rev-vdW-DF2//r2SCAN+rVV10 predicts that the reaction C6H6 → C6H5* + H* (by C-H scission) on bare Cu(111) slab (0.88 nm² cell) (remark: r2SCAN+rVV10 missed its lab check on barriers) has an E_TS − E_IS, with the adsorbed state as initial state (IS) of 1.66 eV and a transition-state energy relative to the separated reactants of 1.12 eV. r2SCAN predicts that the γ-line for a rigid shift of 1/2[11-1] on the (112) plane of RhAl (rhodium aluminide) (Pm-3m) has a Burgers vector magnitude of the slip of 2.580 Å.